DFT results

Task: estimate the DFT-HSE06 result for InAt (space group No. 225).
Answer: calculated bandgap energy 1.3 eV

Task: estimate the r2SCANh result for Ag16Cd7PdGe8S32 (space group P1).
Answer: calculated bandgap energy 0.9 eV

Task: estimate the DFT-HSE06 result for MgIn2SiP4 (space group Pc).
Answer: calculated bandgap energy 2.0 eV

Q: What does DFT-r2SCAN give for YMoN3 (space group No. 15)?
A: The calculated bandgap energy is 2.3 eV.